crystal & symmetry & case & measured & method & remark & result \\
\hline
OsAg$_2$CuO$_4$ & P2/m & - & - & TASK & - & density of states within about 0.2 eV of the Fermi energy 0.457 states/eV per atom \\
Ti$_4$Pd$_4$Cu$_4$Ga$_2$AlIn & I$\bar{4}$2m & - & - & DFT (PBEsol) & - & ΔE$_f$ -0.50 eV/atom \\
Rb2LiInH6 & Fm-3m & - & - & hybrid DFT (HSE06) & - & calculated lowest direct bandgap 2.537 eV; directionally averaged hole effective mass (harmonic mean) 0.502 m₀ \\
La2RhIn4Ge2 & I4/mmm & - & - & MACE-MPA-0 (machine-learned potential) & without LO-TO splitting & highest optical phonon frequency at Γ 183 cm⁻¹ \\
trigonal barium disilicide & - & +1.6% [11$\bar{2}$0] uniaxial strain, lateral dimensions fixed & - & hybrid DFT (HSE06) & - & density of states within about 0.2 eV of the Fermi energy 0.208 states/eV per atom; average v$_F$ 6.692 10⁵ m/s \\
Sc$_3$In$_2$N$_5$ & Immm & - & - & HSE03 & - & calculated band gap E$_g$ 1.87 eV \\
SnPbSe$_2$ & - & two-dimensional (2D) nanosheet & - & DFT (PBEsol) & doubtful & ionization potential 5.47 eV \\
RuCu$_2$O$_5$ & I4mm & - & - & r2SCAN+D3(BJ) & - & atomic volume 16.0 Å³/atom \\
Ag$_2$PbMo$_2$O$_8$ & R$\bar{3}$m & - & - & AM05 & - & calculated band gap E$_g$ 2.58 eV \\
SmCsSe$_2$ & R$\bar{3}$m & - & - & PET-OMat-S (machine-learned potential) & - & stiffness matrix element C44 19.68 GPa; Poisson's ratio (Hill) 0.248; longitudinal wave velocity of the polycrystalline aggregate 3.352 km/s; v$_t$ (polycrystal) 1.941 km/s; Θ$_D$ (elastic) 197.1 K \\
Ta$_2$GaSi & P6$_3$/mmc & - & - & DFT (r2SCAN) & - & theoretical density 10.96 g/cm^3; mean NN distance 2.547 Å; cell length a 3.544 Å; c-axis lattice parameter 12.80 Å; average of the 6 shortest interatomic distances from the Si site 2.492 Å \\
Sn$_2$S & P6$_3$/mmc & - & - & r2SCAN-L & - & density of states within about 0.2 eV of the Fermi energy 0.394 states/eV per atom \\
Ni$_3$O & P6$_3$22 & - & - & DFT (r2SCAN) & doubtful & minimum optical phonon frequency ω$_{min}$ at the Γ point (imaginary modes negative) -86.17 cm⁻¹ \\
Nb$_4$CrFe$_3$ & P4/mmm & - & - & DFT (r2SCAN) & doubtful & ΔE$_f$ 0.07 eV/atom \\
alpha-scandium & - & - & bulk modulus 56.6 GPa (α, close-packed hexagonal, 300 K) & DFT (r2SCAN) & - & bulk modulus B 55 GPa \\
Hf4C3O & R-3m & - & - & DFT (PBEsol) & - & ΔE$_f$ -1.43 eV/atom \\
Sr$_3$Sc$_2$O$_6$ & I4/mmm & - & - & EV93 & - & directionally averaged hole effective mass (harmonic mean) 1.365 m₀ \\
Rb$_3$RhO$_4$ & I4/mmm & -3% [100] uniaxial strain, lateral dimensions fixed & - & PBEsol+DMFT & doubtful: the differences between the cells may be largely numerical noise or rounding & largest screened d-shell local moment in the paramagnetic phase 0.641 μ_B \\
rocksalt cobalt monoxide & Fm$\bar{3}$m & under biaxial strain of +1.6% in the (110) plane & unstrained CoO (cubic, Fm-3m): density 6.45 g/cm³ (298 K) & DFT (PBEsol) & not the ground state & theoretical density 6.944 g/cm^3; mean NN distance 2.061 Å; distance from cobalt to the closest atom in its first coordination shell 2.061 Å; longest Co bond length in the first coordination shell 2.113 Å; lattice strain perpendicular to the (110) planes -3.497 % \\
W2SnSe4Te2 & P3m1 & - & - & hybrid DFT (HSE06) & - & density of states within about 0.2 eV of the Fermi energy 0.208 states/eV per atom \\
ZrSn$_2$S$_6$ & P$\bar{3}$1m & 33% unlike-species pairs, P$\bar{3}$1m ordering & - & PET-OMat-S+D3(BJ) (machine-learned potential) & - & ΔE$_f$ -0.89 eV/atom \\
In$_4$SnTe$_4$ & Pa$\bar{3}$ & - & - & hybrid DFT (HSE06) & - & theoretical density 5.719 g/cm^3; mean NN distance 2.825 Å; cell length a 13.62 Å; average of the 3 shortest interatomic distances from the Te site 2.855 Å \\
Ga4P3Sb & I-42m & - & - & GFN1-xTB (tight binding) & - & atomic volume 23.8 Å³/atom \\
sodium cyanamide & C2/m & under biaxial strain of -1% in the (001) plane & - & SCAN0 & doubtful: the differences between the cells may be largely numerical noise or rounding & calculated lowest direct bandgap 5.321 eV \\